DFT results

1. Sr2H3I (P-3m1), +2% uniaxial strain along [1-100]: GW (G₀W₀@PBE) calculated minimum vertical band gap 4.200 eV
2. ScGaAl2O6 (R3): CHGNet 0.3.0 (machine-learned potential) volume 9.8 Å³/atom
3. WMoS4, atomically thin sheet, on the lattice of WMoSe4: DFT (PBE) ionization potential 5.59 eV
4. InAlO3 (R-3c): revPBE volume 10.5 Å³/atom